Simulation summary

r2SCAN with half a core hole gives an O atom (neighbours Ga at 1.82 Å (which has 4 O), Zn at 1.89 Å (3 O), In at 2.23 Å (6 O); 2.67 Å from the defect) at an O vacancy (charge 0; the missing O was bonded to 1 Ga and 2 Zn; nearest metals Zn at 1.5 Å, Ga at 1.7 Å, Zn at 1.9 Å, Zn at 3.2 Å and Zn at 3.5 Å) in non-crystalline InGaZnO₄ formed by cooling at 3 kelvin per picosecond (remark: such values missed their lab check; a learned potential made the glass) a shift in the O K-edge absorption threshold with respect to the same atom without the defect of -0.34 eV and an O K-edge XAS centroid shift vs. the same atom in the defect-free structure of -0.12 eV. ωB97M-V//ωB97X-D3(BJ) gives the gas-phase dissociation HfCp2Me2⁻ → HfCp2Me + CH3⁻ (remark: not checked against measurements; more diffuse functions might bind the anion more; the ion is at best metastable) a dissociation energy at 0 K of 2.76 eV. r2SCAN on HSE06 geometries gives P on Si's site next to interstitial H in α-quartz SiO2 in P3221 (charge +1, spin 1/2, about C1 symmetry, nucleus: O with 1 P at 1.55 Å and 1 Si at 1.69 Å, 1.55 Å from the atom with the most spin) (remark: this charge is never the stable one) a CQ(¹⁷O) of -6.40 MHz and a local spin population from Voronoi analysis of 0.105 electrons. HSE06 gives a V_O–2H complex near the a-Al₂O₃/bixbyite In₂O₃(001) interface (0.1 Å into the amorphous Al2O3 from interface 1) (remark: one site in one model; the passivant doesn't stay bonded at the defect) a net spin magnetic moment in charge state +3 of 1 μ_B and a largest atomic Hirshfeld spin population, on In, charge state +3 of 0.37 μ_B. r2SCAN predicts that the fcc Cu/fcc Rh (111) interface (listed from the bottom up, coherent, strained by up to 3.1%, close-packed rows parallel) (remark: an idealized interface) has an interplanar spacing across the interface between the lower Cu and upper Rh crystals of 2.15 Å and a minimum Cu-Rh distance between the bottom Cu layer and the top Rh layer of 2.63 Å. CCSD(T)//ωB97X-D3(BJ) gives the dissociative attachment process e + ZrI₄ → I + ZrI₃⁻ in the gas phase (remark: not checked against measurements; a ground state's spin is unsure) a thermochemical threshold at 0 K of 1.60 eV. RPBE//rev-vdW-DF2 predicts that SiBr₂I* → SiBr₂* + I* on the Si-terminated C54-TiSi₂(111) surface (remark: not checked against measurements) has a ΔE_rxn (species adsorbed separately) of -0.19 eV. rev-vdW-DF2 predicts that CHCHCCH on (010)-oriented NiSi with a mixed Ni/Si terminating layer (crystal axes chosen so that b < a < c) (remark: this method missed its lab check) has a formation energy ΔEf with respect to gaseous CH₄ and H₂ of 4.01 eV. rev-vdW-DF2//r2SCAN+rVV10 gives atomic Cl adsorbed on Si(111), with one OH on each top Si atom (coverage 0.87 per nm²) (remark: not checked against measurements; a self-trapped state could be lower; the gap nearly closes, so it's sensitive to the cell and method; an idealized termination) an adsorption energy (negative if bound) of -2.46 eV and an E_ads (vs. ½ Cl₂) of -1.05 eV. PBEsol gives wurtzite AlN with Mg on 8.33% of the cation sites and Hf on 8.33% of the cation sites ((0001) film at -3% biaxial strain, one quasi-random Al40Mg4Hf4N48 cell) (remark: the same calculation in r2SCAN+rVV10 missed its lab check) an in-plane optical dielectric constant (perpendicular to c) of 4.86 and an extraordinary component of the high-frequency dielectric tensor, E ∥ c of 5.19. RPBE//rev-vdW-DF2 predicts that the dissociation of adsorbed BN into adsorbed B and N on Ru(0001) has a barrier height from the adsorbed reactant to the transition state of 1.08 eV. LAK + defect scattering theory gives Pt at a substitutional site (Pt_Cu) in copper in Fm3̄m (remark: spin-orbit coupling would change it) a Δρ0/c in the dilute limit of 1.59 μΩ cm per at.%. r2SCAN+rVV10 predicts that the reaction C=C + HF → C(F)-CH of one molecule with one C=C bond in hydrogenated amorphous carbon (a-C:H) with 36% H (modelled as C96H54) (at one 1.34 Å bond picked as typical, with the attacked C bonded to 3 C, and the double bond's other C to 1 H and 2 C at angles of 118° and 118° to the bond) (remark: this method missed its lab check on reaction energies; the glass is a bond-switching model) has a ΔrG at 25 °C and gas partial pressures of 1 bar each of 0.56 eV, a ΔrG at 400 °C and gas partial pressures of 1 bar each of 1.18 eV and a ΔrG at 900 °C and gas partial pressures of 1 bar each of 2.00 eV. r2SCAN+rVV10 + spin-orbit coupling gives Cl_ads on free-standing monolayer puckered SnSe (remark: one charge is never the lowest in HSE06 (negative U); such values missed their lab check) an ε(+/0) − Ev of 0.19 eV, an Ec − ε(+/0) of 1.11 eV, a position of the +1/0 defect transition level relative to E_vac of -4.46 eV, an ε(0/−) − Ev of 0.34 eV, an Ec − ε(0/−) of 0.96 eV and a position of the 0/-1 defect transition level relative to E_vac of -4.30 eV. r2SCAN+rVV10 gives a surface Ta atom (bonded to 5 N, and to C of the adsorbate; 0.6 Å below the adsorbate-free surface's top heavy atom) beside reacted hexafluorobutadiene (split into C4F2 (on N and Ta) and 4 × F (on Ta)) on clean c-TaN(100) with a distorted structure (coverage 0.65 per nm²) (remark: the thin slab distorts; the surface is metastable, as it has a lower form; other products may be lower) a minimum bond distance r_min(Ta–N) of 2.12 Å, a maximum Ta–N bond length of 2.40 Å and a Ta–C(ads) bond length of 2.31 Å. r2SCAN+rVV10 predicts that Pd_6 on single-layer MoS₂ (lowest form found, unreacted with the surface) (remark: this method missed its lab check; this method wrongly makes the bulk metal magnetic) has an energy per atom relative to the bulk metal of 1.49 eV. PBE0-D3(BJ)//ωB97X-D3(BJ) predicts that the gas-phase ion-pair formation e⁻ + GaEt → Ga⁺ + C2H5⁻ + e⁻ (remark: not checked against measurements) has a thermochemical threshold at 0 K of 8.75 eV. r2SCAN gives (Zn, Si)-codoped w-GaN with Zn on 25% and Si on 25% of cation sites (stress-free, one quasi-random Ga24Zn12Si12N48 cell, single domain) (remark: not checked against measurements) a stiffness tensor element c11 of 351 GPa, a stiffness tensor element c12 of 130 GPa, a stiffness tensor element c13 of 100 GPa, a stiffness tensor element c33 of 395 GPa and a stiffness tensor element c44 of 96 GPa. HSE06-D3//r2SCAN+rVV10 predicts that SiCl4 adsorbed on GaN(0001), with H on three in four of the top Ga atoms (coverage 0.95 per nm², intact) (remark: not checked against measurements; the slab has an unscreened polarization field; at best metastable, as a reacted form is lower in r2SCAN+rVV10; a bond of the surface opens) has an adsorption energy (negative if bound) of -0.91 eV. optB88-vdW//rev-vdW-DF2 gives the reaction Ir(MeCp)(chd)* → Ir(chd)* + (MeCp)* on Ir(111) (chd: 1,3-cyclohexadiene) (remark: the same calculation in rev-vdW-DF2 missed its lab check; the path may rise further; only an estimate, as no saddle converged) a barrier height from the adsorbed reactant to the transition state of 0.43 eV and an ETS − E(gas-phase reactant) of -0.83 eV. PBEsol predicts that Pca21-phase ZrO₂ with yttrium on 6.25% of its cation sites, 1.56% of its O sites vacant to compensate and a further 1.56% vacant without compensation (stress-free, one quasi-random Zr30Y2O62 cell) (remark: not checked against measurements) has a unit-cell dimension a of 5.260 Å, a b-axis lattice parameter of 5.063 Å and a lattice parameter c of 5.093 Å. RPBE//r2SCAN+rVV10 gives the ligand transfer O* + SO2Cl2 → O-SO2Cl* + Cl*, which hands Cl to a top Ti atom (originally bonded to 5 O) on bare anatase TiO2(101) (1.55 nm² cell) (remark: not checked against measurements) an adsorption energy E_ads prior to reaction, with negative values for exothermic adsorption of 0.18 eV, a reaction energy ΔEr from the isolated reactants to the product of -0.22 eV and a minimum ΔE_rxn over the sites sampled (separated reactants → product) of -0.39 eV. transition-state theory on r2SCAN+rVV10 predicts that tricarbonyl(2,3-dimethylbutadiene)ruthenium adsorbed on a full inhibitor layer of butylphosphonic acid (bound by BuPO3H2 → PC4H10O3* + ½ H2; 5.6 per nm²), less one molecule per cell, on bare TiN(100) (1.78 nm² cell, gas at 10 Pa) (remark: not checked against measurements; its electronic state is in doubt; with estimated vibrations) has a log₁₀ of the equilibrium fractional surface coverage of the undissociated molecule at 250 °C, reactions excluded of -9.7. PBEsol on HSE06 geometries gives an O vacancy (charge 0; 0.1 Å into the amorphous In3GaZn2O8 from the interface; nearest its centre are In at 1.6 Å, Ga at 1.8 Å and Al at 2.1 Å) in a stack of amorphous Al2O3 on amorphous In3GaZn2O8 (remark: atoms' shifts narrowly missed their lab check; one small model of the interface; not converged with the cell's size) a defect-induced initial-state In 3d CLS of a single atom at 1.6 Å from the centre of the defect of 0.34 eV, a defect-induced initial-state Ga 2p CLS of a single atom at 1.8 Å from the centre of the defect of 0.57 eV, a defect-induced initial-state Al 2p CLS of a single atom at 2.1 Å from the centre of the defect of 0.62 eV, a defect-induced O 1s XPS binding energy shift in the initial-state approximation for the one atom of the lower-valued of 2 types located 2.5 Å from the center of the defect of 0.34 eV, an initial-state O 1s BE shift due to the defect for the atom with the higher of 2 distinct values 2.5 Å from its center of 0.72 eV and a defect-induced initial-state O 1s CLS of a single atom at 2.8 Å from the centre of the defect of 0.04 eV. r2SCAN+rVV10 gives a shorted capacitor of polar (Pca21) ZrO2 (001) between Ti-ended TiN(111) electrodes (4 cation planes thick, rock-salt TiN strained to fit the film, abrupt single-domain model, polarization counted from cubic fluorite, polarity named as it started, planes counted from the interface that the polarization points away from) (remark: not checked against measurements; the film distorted out of its phase) a Bader charge averaged over the cations in cation plane 1 of 2.14 e, a Bader charge averaged over the cations in cation plane 2 of 2.67 e, a Bader charge averaged over the cations in cation plane 3 of 2.66 e and a Bader charge averaged over the cations in cation plane 4 of 1.98 e. HSE06 ΔSCF on r2SCAN+rVV10 geometries predicts that a C atom (bonded to 3 H and C; one of 2 alike) of intact adsorbed acetylacetone (enol) on bare MgO(100) (coverage 0.71 per nm²) (remark: not checked against measurements; at best metastable, as a reacted form is lower) has a C 1s core-level shift with respect to C bound to 3 H and one C in gas-phase acetylacetone, 1.50 Å from its non-hydrogen neighbour of -0.40 eV. ωB97M-V/SMD//B3LYP-D4 predicts that the aqueous cleavage of the Si-N bond of SiF3-NHSiH3 (a cluster model of silicon nitride) by H2SO4 (3 further explicit waters, etchant at 1 mol/L, its parts already together, associative path) (remark: this method missed its lab check; rough, as its top isn't a saddle; ωB97M-V's Si-N barriers are far below those from measured etch rates) has a gas-phase electronic contribution to the activation free energy at 25 °C of 28.7 kJ mol⁻¹, a ΔΔG‡_solv (continuum model, 25 °C) of 47.0 kJ mol⁻¹, a zero-point energy contribution to the Gibbs free energy of activation at 25 °C of -17.0 kJ mol⁻¹, a thermal enthalpy term ΔH‡_therm of the Gibbs energy of activation at 25 °C of 7.7 kJ mol⁻¹ and a -TΔS term in the Gibbs free energy barrier at 25 °C of -19.6 kJ mol⁻¹. HSE06 predicts that H at an interstitial site (Hᵢ) in monoclinic hafnium oxide (in its lowest form at each charge) (remark: not checked against measurements) has an Ω_rel for q = -1 with EF at the valence-band maximum of 3.0 Å3, a V_rel (q = -1, EF = CBM) of 3.0 Å3, a change in formation energy per unit tensile biaxial strain in the (001) plane for charge state -1 with the Fermi level at the valence band maximum of -98 meV/% and a strain sensitivity of the charged-state formation energy at the VBM, q = -1, uniaxial tensile stress along [100], signed per unit tensile strain of -83 meV/%. HSE06-D3(BJ)//r2SCAN+rVV10 predicts that the reaction P (adatom) + Sb (top layer) → P (top layer) + Sb (adatom) (incorporation of an adatom) on clean Si(001)-(2×1) with a top layer of Sb (2.36 nm² cell) (remark: not checked against measurements; includes a rearrangement of the surface) has a ΔE_inc (negative if favourable) of -0.85 eV. scalar-relativistic r2SCAN predicts that the isolated neutral Ti–Os diatomic system (lowest electronic state found) has an energy of the highest occupied orbital at an internuclear distance of 0.3 Å of -4.16 eV, an energy of the highest occupied orbital at an internuclear distance of 0.35 Å of -4.19 eV, an energy of the highest occupied orbital at an internuclear distance of 0.4 Å of -5.15 eV, an energy of the highest occupied orbital at an internuclear distance of 0.45 Å of -2.58 eV, an energy of the highest occupied orbital at an internuclear distance of 0.5 Å of -2.91 eV and an energy of the highest occupied orbital at an internuclear distance of 0.6 Å of -2.86 eV. r2SCAN on r2SCAN+rVV10 geometries gives an N atom (bonded to 2 H and C) of gaseous methylamine (MeNH2) (isolated molecule) a Bader effective charge of nitrogen in the ground state of -1.15 e and a net Bader charge of the core-ionized nitrogen atom, core-hole charge included of -1.18 e. CCSD(T)//ωB97X-D3(BJ) gives the gas-phase proton-transfer reaction ZrCl₄ + CH₃OH → Zr(CH₃O)Cl₃ + HCl (remark: the same calculation in ωB97M-V missed its lab check on transition metals' reaction enthalpies) an enthalpy of reaction at 298 K of -10.7 kJ mol⁻¹.